Computed values

Task: estimate the MACE-MPA-0 (machine-learned potential) result for AuBa2Cu3P8 in C2, no. 5.
Answer: enthalpy of formation -0.34 eV per atom

Q: What does BEEF-vdW give for Al5Co2Ir2Ni in P2/m, no. 10 (remark: doubtful: it includes the strain energy of another functional's geometry)?
A: The enthalpy of formation is -0.74 eV per atom.

Q: What does PBEsol give for NbMn4P2 in P42/mnm?
A: The enthalpy of formation is -0.70 eV per atom.

Task: estimate the HSE06 result for N2YZr in P4/mmm, no. 123 (remark: doubtful: it includes the strain energy of another functional's geometry).
Answer: enthalpy of formation -1.80 eV per atom

Q: What does PBEsol give for C3Ta2Ti2 in C2/m, no. 12?
A: The enthalpy of formation is -0.86 eV per atom.

Task: estimate the LDA result for BaIrZr in P4/nmm, no. 129 (remark: doubtful: it includes the strain energy of another functional's geometry).
Answer: enthalpy of formation -0.49 eV per atom

Task: estimate the PBEsol result for MgHgZn2Te3Se in P1.
Answer: enthalpy of formation -0.49 eV per atom

Q: What does PBEsol give for Cu7Pd5 in C2/m, no. 12?
A: The enthalpy of formation is -0.09 eV per atom.

Q: What does PET-OMat-S (machine-learned potential) give for Cu2Ni2PdSc in Imm2, no. 44?
A: The enthalpy of formation is -0.37 eV per atom.

Q: What does AM05 give for NiPdPtTe6 in P312, no. 149?
A: The enthalpy of formation is -0.22 eV per atom.

Task: estimate the r2SCAN+SOC result for Bi2SnZn in I-42d, no. 122 (remark: doubtful: it includes the strain energy of another functional's geometry).
Answer: enthalpy of formation 0.06 eV per atom

Q: What does PBEsol give for S3Sr4 in R-3m, no. 166?
A: The enthalpy of formation is -1.86 eV per atom.

Task: estimate the HSE06 result for AlBa2GaPd6 in R-3, no. 148 (remark: doubtful: it includes the strain energy of another functional's geometry).
Answer: enthalpy of formation -0.77 eV per atom

Task: estimate the PBEsol result for Pd2Au2Bi in P4/mbm.
Answer: enthalpy of formation -0.08 eV per atom

Task: estimate the WC result for CdZnO2 in Cmc21 (remark: doubtful: it includes the strain energy of another functional's geometry).
Answer: enthalpy of formation -1.30 eV per atom

Task: estimate the r2SCAN result for HfN5Ti2V2 in I4/mmm, no. 139.
Answer: enthalpy of formation -1.59 eV per atom

Task: estimate the rMS-RPBEl result for AcO6OsRb2 in Fm-3m, no. 225 (remark: doubtful: it includes the strain energy of another functional's geometry).
Answer: enthalpy of formation -1.64 eV per atom

Task: estimate the PET-OMat-S (machine-learned potential) result for VW2 in I4/mmm.
Answer: enthalpy of formation -0.09 eV per atom

Task: estimate the PBEsol result for Sc4FeAl3 in P4/mmm.
Answer: enthalpy of formation -0.41 eV per atom

Task: estimate the PET-MAD-S 1.6 (machine-learned potential) result for Ge2SnSi2C3 in P1.
Answer: enthalpy of formation 0.44 eV per atom

Q: What does PET-MAD-S 1.6 (machine-learned potential) give for Ba2S6SnSr3 in C2, no. 5?
A: The enthalpy of formation is -2.12 eV per atom.

Q: What does PBEsol give for CdHg2Te3 in Cc, no. 9?
A: The enthalpy of formation is -0.22 eV per atom.

Q: What does HSE06 give for Au2Zn3 in P-3m1, no. 164 (remark: doubtful: it includes the strain energy of another functional's geometry)?
A: The enthalpy of formation is -0.21 eV per atom.

Task: estimate the HSE06 result for AlSbTe3 in P21/m, no. 11 (remark: doubtful: it includes the strain energy of another functional's geometry).
Answer: enthalpy of formation -0.25 eV per atom